DFT results

| Crystal | Space group | Method | Result |
|---|---|---|---|
| CaNi₄Ir | Cmmm, No. 65 | DFT (r2SCAN) | magnitude of C_Q(Ir) 357 MHz; highest NQR transition frequency for Ir 188 MHz |
| Zr₂IrPt₅ | Pbam, No. 55 | DFT (r2SCAN) | magnitude of C_Q(Ir) 107 MHz; highest NQR transition frequency for Ir 54.6 MHz |
| Ba₂SrGa | Cmcm, No. 63 | r2SCAN+rVV10 | magnitude of C_Q(Sr) 49.8 MHz; highest NQR transition frequency for Sr 8.30 MHz; electric field gradient (EFG) V_zz at gallium nuclei 5.79 ×10²¹ V/m²; asymmetry parameter of the electric field gradient at Ga 0.66; magnitude of C_Q(Ga) 23.9 MHz; highest NQR transition frequency for Ga 12.8 MHz |
| Ba₈IrAu₂ | C2/m, No. 12 | DFT (r2SCAN) | magnitude of C_Q(Au) 39.1 MHz; highest NQR transition frequency for Au 19.8 MHz |
| Cu₂Au₄Zn | I4/mmm, No. 139 | DFT (r2SCAN) | magnitude of C_Q(Au) 231 MHz; highest NQR transition frequency for Au 120 MHz |
| Ca₂Co₃Ir₂B₄ | Fmmm, No. 69 | DFT (r2SCAN) | magnitude of C_Q(Ir) 462 MHz; highest NQR transition frequency for Ir 232 MHz |
| Ti₂IrGa₃ | P6₃/mmc, No. 194 | DFT (r2SCAN) | magnitude of C_Q(Ir) 149 MHz; highest NQR transition frequency for Ir 74.7 MHz |
| La₂IrPt₄Ga₃ | P-4m2, No. 115 | DFT (r2SCAN) | magnitude of C_Q(Ir) 111 MHz; highest NQR transition frequency for Ir 55.6 MHz |
| Sr₂Ca₃Ga₂ | C2/m, No. 12 | DFT (r2SCAN) | magnitude of C_Q(Ga) 25.0 MHz; highest NQR transition frequency for Ga 14.1 MHz |
| HfTiAgAu | P4mm | DFT (r2SCAN) | magnitude of C_Q(Au) 247 MHz; highest NQR transition frequency for Au 123 MHz |
| IrAuB | Fddd, No. 70 | DFT (r2SCAN) | magnitude of C_Q(Au) 267 MHz; highest NQR transition frequency for Au 141 MHz |
| LiIrF₆ | R-3, No. 148 | DFT (r2SCAN) | magnitude of C_Q(Ir) 895 MHz; highest NQR transition frequency for Ir 448 MHz |
| LaYPdAu | Amm2 | DFT (r2SCAN) | magnitude of C_Q(Au) 247 MHz; highest NQR transition frequency for Au 124 MHz |
| LiTa3Ir4Sb4 | I-42m | DFT (r2SCAN) | magnitude of C_Q(Ir) 68.1 MHz; highest NQR transition frequency for Ir 37.8 MHz |
| MgIrGa | I4mm, No. 107 | DFT (r2SCAN) | magnitude of C_Q(Ir) 310 MHz; highest NQR transition frequency for Ir 155 MHz |
| Na2Hg(SO4)2 | C2/c | DFT (r2SCAN) | magnitude of C_Q(Hg) 215 MHz; highest NQR transition frequency for Hg 111 MHz |
| Ba₂PdAuIn₄ | Amm2, No. 38 | DFT (r2SCAN) | magnitude of C_Q(Au) 193 MHz; highest NQR transition frequency for Au 99.2 MHz |
| SrAu₂Zn | R-3m, No. 166 | DFT (r2SCAN) | magnitude of C_Q(Au) 274 MHz; highest NQR transition frequency for Au 137 MHz |
| FeRh4Ir4 | I4/mmm | DFT (r2SCAN) | magnitude of C_Q(Ir) 88.8 MHz; highest NQR transition frequency for Ir 45.0 MHz |
| LaIrAsF | P4/nmm, No. 129 | DFT (r2SCAN) | magnitude of C_Q(Ir) 168 MHz; highest NQR transition frequency for Ir 84.0 MHz |
| Ca₂IrO₄ | I4₁/acd, No. 142 | DFT (r2SCAN) | magnitude of C_Q(Ir) 323 MHz; highest NQR transition frequency for Ir 161 MHz |
| LaAu2Al2 | I4/mmm | DFT (r2SCAN) | magnitude of C_Q(Au) 54.7 MHz; highest NQR transition frequency for Au 27.4 MHz |
| CaIrPtGe₂ | I-4m2, No. 119 | DFT (r2SCAN) | magnitude of C_Q(Ir) 174 MHz; highest NQR transition frequency for Ir 86.8 MHz; electric field gradient (EFG) V_zz at platinum nuclei -1.75 ×10²¹ V/m²; asymmetry parameter of the electric field gradient at Pt 0.00 |
| Sr₂Mg₃Au₂ | C2/m, No. 12 | DFT (r2SCAN) | magnitude of C_Q(Au) 205 MHz; highest NQR transition frequency for Au 107 MHz |